When Ir in place of one Mo atom 4.4 Å below the Mo(110) surface is calculated with BEEF-vdW on rescaled rev-vdW-DF2 geometries (remark: the same calculation in rev-vdW-DF2 missed its lab check on pure metals), the substitution energy of Ir for Mo relative to bulk Ir and bulk Mo is 0.32 eV.